- Ag4SSe4Si2Te in Pmc21, 2 + 2 superlattice: DFT (r2SCAN) V/N 25.0 Å³ per atom
- SrCaMg2Cu4 in P4/mmm, 1 + 1 superlattice: DFT-PBEsol V/N 19.1 Å³ per atom
- SSeSn in I212121, 1 + 1 superlattice: WC (remark: doubtful) m_h* (harmonic average over directions) 0.591 m_0
- BaCa2CdInZn2 in R3m, 1 + 1 superlattice: PET-MAD-S 1.6 (machine-learned potential) formation energy per atom -0.33 eV atom⁻¹